DFT results

Compound; Space group; Case; Method; Result
orthorhombic CdZnO₂; Pmc2₁, No. 26; +2.25% (010) biaxial strain; GGA-PBEsol; "energy relative to the unstrained structure 4.999 meV/atom; direction-averaged in-plane stress σip (positive for tension) 2.741 GPa"
AgAuTe; Cmcm; -4.5% uniaxial strain along [001]; GGA-PBEsol; "lattice constant a 4.451 Å; b 8.607 Å; lattice parameter c 7.437 Å; ρ_calc 10.08 g cm⁻³; average nearest-neighbor distance 2.706 Å; shortest center-to-vertex distance in the Au coordination polyhedron 2.714 Å"